First-principles data

At the r2SCAN+rVV10 level, a film of CrO<sub>2</sub> (110) on BP (110) (remark: this method failed a lab check: work of separation) shows a W<sub>sep</sub> of 2.42 J m-2.

At the r2SCAN+rVV10 level, a film of c-BN (100) on CrN (100) shows a W<sub>sep</sub> of 1.93 J m-2, a shortest nearest-neighbour distance across the interface of 1.49 Å and an interface dipole barrier of 1.08 eV.

At the r2SCAN+rVV10 level, a film of cubic GaN (100) on LiF (100) shows a W<sub>sep</sub> of 1.08 J m-2, a shortest nearest-neighbour distance across the interface of 1.93 Å and an interface dipole barrier of 1.52 eV.

According to r2SCAN+rVV10, Fm-3m NiO(100) on I-42d AgAlS2(101) has a W<sub>sep</sub> of 1.26 J m-2, a shortest nearest-neighbour distance across the interface of 1.81 Å and an interface dipole barrier of -1.77 eV.

According to r2SCAN+rVV10, a film of VN (100) on Pt<sub>2</sub>Si<sub>3</sub> (0001) has a W<sub>sep</sub> of 1.54 J m-2, a shortest nearest-neighbour distance across the interface of 1.83 Å and a contact potential difference Φ(VN) − Φ(Pt<sub>2</sub>Si<sub>3</sub>) of -0.65 eV.

According to r2SCAN+rVV10, a film of Ta (110) on Ga<sub>7</sub>Te<sub>10</sub> (01-12) (remark: this method failed a lab check: work of separation) has a W<sub>sep</sub> of 2.69 J m-2.

According to r2SCAN+rVV10, Pmc21 InGaN2(110) [wurtzite (10-10)] on P42/m La2Pd2O5(100) has a W<sub>sep</sub> of 1.81 J m-2, a shortest nearest-neighbour distance across the interface of 1.85 Å and an interface dipole barrier of 1.14 eV.

According to r2SCAN+rVV10, a film of TiCoSb (100) on SnO (001) has a W<sub>sep</sub> of 1.13 J m-2, a shortest nearest-neighbour distance across the interface of 2.47 Å and an interface dipole barrier of -0.02 eV.